First-principles data

Nb2 Pt1 Ti3 in Cmmm by r2SCAN -> V/N 16.5 Å^3/atom
Fr5 H8 Rb3 in R-3m by r²SCAN+rVV10 -> dNN(Rb–H) 3.03 Å, dNN(Fr–H) 3.12 Å
Au1 Fr1 Sn2 in Cmcm by r2SCAN -> interband imaginary permittivity ε″ at 0.5 eV 8.3, interband imaginary permittivity ε″ at 0.75 eV 14, interband imaginary permittivity ε″ at 1 eV 17, interband imaginary permittivity ε″ at 1.25 eV 11, interband imaginary permittivity ε″ at 1.5 eV 14, interband imaginary permittivity ε″ at 2 eV 16
Bi2 Ga1 O5 in C2/c by r2SCAN -> stiffness coefficient c11 146 GPa, stiffness coefficient c12 74.4 GPa, stiffness coefficient c13 74.7 GPa, stiffness coefficient c22 154 GPa, stiffness coefficient c23 51.2 GPa, stiffness coefficient c33 118 GPa